Computed values

According to r2SCAN+rVV10, SbAsTe3 (C2/m) has a magnetic moment of 0.00 μB per atom.
At the r2SCAN+rVV10 level, Co2GaTaS6 (R-3m) (remark: the magnetic order is undecided) shows a magnetic moment of 0.07 μB per atom.
At the r²SCAN level, Mg2Ni2H (Cmce) shows a magnetic moment of 0.00 μB per atom.
According to r²SCAN, TiTc3O12 (R3) has a magnetic moment of 0.00 μB per atom.